Task: estimate the r2SCAN+rVV10 result for HgZn3Se4 in Pmn21.
Answer: lattice thermal conductivity along the a axis at room temperature from the Boltzmann transport equation with r2SCAN 2.83 W/m·K, κ_ph(300 K) parallel to b from the Peierls–Boltzmann equation at the r²SCAN level 2.27 W/m·K, phonon thermal conductivity along the c axis at room temperature from r2SCAN Boltzmann transport calculations 2.83 W/m·K, mean free path above which phonons carry half of the heat at room temperature (Boltzmann transport, r²SCAN) 59.4 nm, average LTC at room temperature excluding isotope scattering, from r2SCAN Boltzmann transport calculations 2.68 W/m·K and Γ_4ph/Γ_total of heat-carrying phonons at room temperature (r2SCAN, BTE) 19.4 %

Q: What does r2SCAN+rVV10 give for Mg2InSbTe2 in P63mc?
A: The crystallographic density D_x is 4.40 g/cm^3, the formation energy ΔE_cp relative to the most competing phases is 38 meV/atom and the atomization energy per atom is 3.06 eV/atom.

Task: estimate the r2SCAN meta-GGA result for rhombohedral LiOCN in R3m, rhombohedral.
Answer: ΔH_f -1.1 eV/atom

Task: estimate the r2SCAN+U result for orthorhombic Ba2Gd2Cu2Ti2O11 in Pmc2_1, orthorhombic.
Answer: bulk modulus 135 GPa

Q: What does DFT (PBEsol) give for cubic MnBe3 (111) in Pm-3m, cubic?
A: The γ_surf is 2.8 J m-2.

Q: What does r2SCAN meta-GGA give for cubic Fe5Co24 in I-43m, cubic?
A: The ΔH_f is 0.0 eV/atom.

Q: What does strained cells' stresses (r2SCAN+rVV10) give for monoclinic CuGaTeSe in Cc, monoclinic (temperature: 600, bands: hse06, carriers: holes, doping: 19)?
A: The AMSET input longitudinal modulus is 105 GPa.

Q: What does r2SCAN meta-GGA give for tetragonal WRh (101) in P4/mmm, tetragonal?
A: The γ_surf is 2.8 J m-2.

Task: estimate the r2SCAN+rVV10 result for monoclinic Hg8Mo3O13 in P2/c, monoclinic.
Answer: rigidity modulus 21 GPa and Young modulus 55 GPa

Task: estimate the HSE06 hybrid DFT result for Li4TaH9 in R3.
Answer: theoretical electronic band gap 4.4 eV

Q: What does r2SCAN+U give for monoclinic Pt2VO6 in C2/m, monoclinic?
A: The ΔH_f is -1.3 eV/atom.

Q: What does Boltzmann equation in r2SCAN give for MgAl2SiP4 in I-4 (temperature: 300)?
A: The mean phonon thermal conductivity at room temperature calculated with the r2SCAN functional is 44.4 W/m·K, the smallest eigenvalue of the κ_L tensor at room temperature (r2SCAN-BTE) is 40.24 W/m·K, the κ_ph anisotropy ratio (max/min, 300 K, r2SCAN-BTE) is 1.16, the mean relative spectral width of the phonon modes at room temperature from Boltzmann transport theory at the r²SCAN level is 0.38 % and the r2SCAN BTE coherent share of κ_lat at room temperature is 0.33 %.

Q: What does r2SCAN+U give for orthorhombic BaNiO3 in Pnma, orthorhombic (spin-unpolarized)?
A: The crystallographic density D_x is 6.12 g/cm^3.

Q: What does r2SCAN+rVV10 give for rhombohedral Ga2PSe in R3m, rhombohedral?
A: The net magnetization is 0.0 μ_B/atom.

Q: What does DFT (PBEsol) give for orthorhombic TaWOsB in Cmc2_1, orthorhombic?
A: The bulk modulus is 328 GPa.

Task: estimate the Meep, on r2SCAN result for orthorhombic AgPdO2 in Pmmm, orthorhombic (gap: HSE06).
Answer: mask's best-focus shift between two pitches 5.6 nm and photomask dense-line image contrast 98.0 %

Q: What does r2SCAN+rVV10 give for cubic TaF3 in Pm-3m, cubic?
A: The V/N is 18 Å3/atom.

Q: What does the Boltzmann equation for a metal (r2SCAN, scaled by Ziman's formula, with PBEsol's spin-orbit correction) give for hexagonal MgHf3B8 in P6/mmm, hexagonal (spin-orbit: if heavy)?
A: The r2SCAN Ziman electron-phonon resistivity at 77 K, SOC-corrected where applicable is 0.53 μΩ·cm.

Q: What does phonons alone in r2SCAN, at 300 K give for MgAg3 in Pmmn (spin-orbit: if heavy)?
A: The r2SCAN electron-phonon resistivity at room temperature, SOC-corrected where applicable is 3.41 μΩ·cm and the electron λ_mfp (300 K, r2SCAN, any SOC correction applied) is 31.2 nm.

Q: What does r2SCAN meta-GGA give for tetragonal KBa11Ru4H24O3F in P4/m, tetragonal?
A: The net magnetization is 0.0 μ_B/atom.

In experiments on HfO2 (monoclinic, P21/c), the band gap is 6.0 eV (approximate).
Q: What does HSE06 hybrid DFT give for HfO2 in Pa-3?
A: The theoretical electronic band gap is 5.5 eV.

Q: What does Boltzmann equation in r2SCAN+rVV10 give for Hg2GaTe3I in P21 (temperature: 300)?
A: The mean phonon thermal conductivity κ_ph at room temperature calculated using r2SCAN with van der Waals corrections is 0.54 W/m·K, the smallest eigenvalue of the κ_L tensor at room temperature (r2SCAN-BTE) is 0.47 W/m·K, the κ_ph anisotropy ratio (max/min, 300 K, r2SCAN-BTE) is 1.42, the mean relative spectral width of the phonon modes at room temperature from Boltzmann transport theory at the r²SCAN level is 3.75 % and the r2SCAN BTE coherent share of κ_lat at room temperature is 10.92 %.

Q: What does r2SCAN+rVV10 give for tetragonal AuIn5Te8 in P-42m, tetragonal?
A: The V/N is 35 Å3/atom.

Q: What does r2SCAN, of the electrons alone, at long wavelengths give for orthorhombic SrTi2O5 in Cmcm, orthorhombic?
A: The optical birefringence is 0.071 and the refractive index (RI) is 2.284.